PBEsol gives MgCd2WO6 (space group R3) (remark: doubtful) a mean distance from the Cd site to its first shell of neighbours of 2.286 Å.